When ZrTa₂Ti₃Sn₃ (space group Amm2) (cell parameters taken from Hf₂ZrTi₃Sn₃) is calculated with optB88-vdW, the N(E) within ~0.2 eV of E_F is 0.852 states/eV per atom.
We ran PBEsol on RuCoAg₂Al₆ (space group P3m1) and found that its bulk modulus is 128 GPa.
We ran mBEEF on HfSnSe₂Te₂ (space group P3m1) and found that its N(E) within ~0.4 eV of E_F is 0.205 states/eV per atom.
When Pt4CuAl5 (space group P4/mmm) is calculated with HSE06 (remark: doubtful: it includes the strain energy of another functional's geometry), the heat of formation is -0.95 eV atom⁻¹.
We ran PBEsol on BaAl₂Hf₂O₈ (space group P3̄) and found that its Debye temperature Θ_D from the average sound velocity is 284.5 K.
When FeMoB₂ (space group Amm2) is calculated with PBEsol, the mean atomic volume is 9.1 A^3/atom.
When Au₃Ag₄ (space group Immm) (uniaxially strained by +2.25% along [100], zero transverse strain) is calculated with r²SCAN, the average nearest-neighbor distance is 2.900 Å, the minimum first-shell distance around Ag is 2.895 Å and the longest center-to-vertex distance in the Ag coordination polyhedron is 2.969 Å.
We ran PBEsol on La₂NiPtO₆ (space group C2/m) (120° spin spiral) and found that its largest atomic spin magnetic moment is 1.373 μB and its relative energy E_rel (ferromagnetic start = 0) is -7.826 meV per Ni atom.
We ran HSE06+D3(BJ) on copper(I) telluride (space group Cmcm) (biaxially strained by -2% in the (010) plane) and found that its calculated E_g is 0.00 eV. In the lab, unstrained Cu2Te (phase not stated) shows an optical gap of 1.04 eV (approximate value, optical).
When Ba₂BiBr (space group R3̄m) is calculated with SevenNet-l3i5 (machine-learned potential), the Hill-averaged shear modulus G_H is 7.40 GPa, the polycrystalline Young's modulus (Hill) is 19.72 GPa, the second-order elastic constant C11 is 37.51 GPa, the second-order elastic constant C12 is 16.05 GPa, the second-order elastic constant C13 is 16.95 GPa and the second-order elastic constant C33 is 17.99 GPa.
We ran PBEsol+D3 on SrAg₂S₂ (space group I4/mmm) (remark: without LO-TO splitting) and found that its highest-frequency Γ mode without LO–TO splitting is 278 cm-1.
When Co2PtNi3 (space group P3m1) (-2.4% biaxial strain in the (0001) plane) is calculated with EAM (force field), the E_strain is 15.32 meV atom⁻¹ and the mean in-plane stress σ_∥ (positive = tensile) is -9.346 GPa.
We ran TM on Fe₄IrCoSi₂ (space group P4̄m2) and found that its N(E) within ~0.2 eV of E_F is 0.332 states/eV per atom, its spin polarization around the Fermi energy is 50.55 % and its largest atomic spin magnetic moment is 2.744 μB.
When In₂SnN (space group P6₃/mmc) is calculated with r²SCAN, the heat of formation is 0.25 eV atom⁻¹.
When CsHg₄Bi₃ (space group P4/mmm) is calculated with PET-OMat-S (machine-learned potential), the lowest Γ-point phonon frequency excluding acoustic modes (imaginary reported as negative) is 14.09 cm-1.
When LuB₂C₂ (space group P4/mbm) (shear strain of +3% between the [110] and [001] directions) is calculated with r²SCAN, the N(E) within ~0.2 eV of E_F is 0.159 states/eV per atom, the E_strain is 2.238 meV atom⁻¹ and the shear stress τ is 2.531 GPa.